{"compound": "Ca₃Ga₄Al₂", "space_group": "C2/m", "system": "neutral Cᵢ, supercell size: 27 atoms, reference: pure elements", "method": "DFT-PBEsol", "E_form [eV]": 1.78}
{"compound": "Hf₃MoRu₂(110) slab", "space_group": "P4/mmm", "system": "film thickness 4.5 Å", "method": "DFT-HSE06", "work function φ [eV]": 3.86}
{"compound": "PtNiAuGa", "space_group": "P4mm", "method": "r²SCAN+rVV10", "density of electronic states g(E) within roughly 0.4 eV on either side of the Fermi level [states/eV per atom]": 0.365}
{"compound": "Mg₂Sn₃O₈", "space_group": "C2/m", "method": "DFT-r2SCAN", "effective mass of electrons [m₀]": 0.32}